Computed values

Sr6TiO8 (Fm-3m) | OFR2 (remark: doubtful: it includes the strain energy of another functional's geometry) | enthalpy of formation: -2.9 eV atom⁻¹
Pt5SbSi (P4/mmm) | rMS-RPBEl | V/N: 16 Å3/atom
NbPd2 (I4/mmm) | SCAN+rVV10 | electronic density of states near the Fermi level (within about 0.2 eV): 0.512 states/eV per atom | mean Fermi velocity ⟨v_F⟩: 4.184 10⁵ m/s
kotulskite (PdTe) (P63/mmc) | r2SCAN meta-GGA | unit-cell edge length a: 4.182 angstrom | cell length c: 5.740 angstrom; vs lab value: a = 4.152, c = 5.672 Å (NiAs type, 298 K)
SrPtGa3(100) slab (Cmcm), 6.3 Å thin film | GAM | work function Φ: 3.8 eV
SrCa2Zn3(110) slab (P4/mmm), 10.4 Å thin film | DFT (PBEsol) | E_surf: 0.7 J/m²
Pt3Sn4 (R-3m), neutral Sn vacancy (6-fold site), 28-atom cell | r2SCAN meta-GGA | mean outward displacement of first-shell atoms from the defect site: 0.092 angstrom | largest displacement of a host atom: 0.122 angstrom
TlSe-type InGaSe2(100) slab, 4.0 Å thin film | HSE06 hybrid DFT | electron affinity: 5.4 eV
ZrVNi (Amm2), neutral Zr vacancy (next to 5 Ni, 7 V and 4 Zr), 36-atom supercell, referenced to the pure elements | DFT (PBEsol) | defect formation enthalpy ΔH_f: 3.3 eV
MgYPt4Al2, (11-20) film, about 9 Å thick (on the ordered crystal's own axes) | r2SCAN meta-GGA | work function Φ: 4.4 eV
rhombohedral La2MnNiO6 (R-3), Co substituting for Ni, 1 in 4 | PBEsol+SOC | total spin moment m_s of the cell: 20.96 μB | largest single-site spin moment (m_max): 2.848 μB | largest orbital moment magnitude on any atom: 0.609 μB
RuIn3(100) slab (P4_2/mnm), 10.5 Å thin film | DFT (PBEsol) | work function Φ: 4.1 eV